First-principles data

- gaseous GeF3Cl, name: chlorotrifluorogermane: binary-encounter-Bethe (BEB) theory on G0W0 levels//ωB97X-D3(BJ) (remark: not checked against measurements) total electron-impact ionization cross section at 15 eV 0.187 Å², total electron-impact ionization cross section at 20 eV 1.60 Å², total electron-impact ionization cross section at 30 eV 4.45 Å², total electron-impact ionization cross section at 50 eV 7.35 Å², total electron-impact ionization cross section at 70 eV 8.40 Å², total electron-impact ionization cross section at 100 eV 8.71 Å²
- gaseous PtF5, name: platinum pentafluoride: binary-encounter-Bethe (BEB) theory on G0W0 levels//ωB97X-D3(BJ) (remark: not checked against measurements) total electron-impact ionization cross section at 15 eV 0.126 Å², total electron-impact ionization cross section at 20 eV 1.54 Å², total electron-impact ionization cross section at 30 eV 4.91 Å², total electron-impact ionization cross section at 50 eV 8.55 Å², total electron-impact ionization cross section at 70 eV 10.1 Å², total electron-impact ionization cross section at 100 eV 10.8 Å²